When the yttrium aluminum nitride Y2AlN3 in C2/m is calculated with DFT (r2SCAN), the computed E_gap is 1.05 eV.
When the hafnium zirconium selenide Hf2ZrSe6 in P-3m1 is calculated with hybrid DFT (HSE06), the computed E_gap is 0.80 eV.
We ran r2SCAN+rVV10 on the indium aluminum phosphide InAl2P3 in P3m1 and found that its computed E_gap is 0.00 eV.
When Al3P2Sb in P3m1 is calculated with hybrid DFT (HSE06), the computed E_gap is 0.75 eV.